formula  space group  method  remark  Sr2CaSnTe4–Sr2CaSnSe4 mixing energy (P2/m endmembers as reference) [meV per atom]
Sr2CaSnTe2Se2  P2/m, #10  HSE06  doubtful: it includes the strain energy of another functional's geometry  49.87